[r²SCAN+rVV10] TlAcGeS₄ (space group P2₁/m): n-type DOS effective mass = 0.60 m₀, effective DOS Nc (T = 300 K) = 1.2e+19 cm^-3, energy separation to the next conduction band = 0.71 eV, hole effective mass = 0.80 m₀, DOS effective mass m*_DOS (holes) = 2.6 m₀, effective DOS Nv (T = 300 K) = 1.1e+20 cm^-3
[DFT (r2SCAN)] Eu₂(CN₂)F₂ (space group P3̄m1): n-type DOS effective mass = 0.63 m₀, effective DOS Nc (T = 300 K) = 1.3e+19 cm^-3, energy difference from the first conduction band to the next with the same spin = 1.36 eV, energy offset to the CBM of the other spin channel = 0.15 eV, DOS effective mass m*_DOS (holes) = 39 m₀, effective DOS Nv (T = 300 K) = 6.2e+21 cm^-3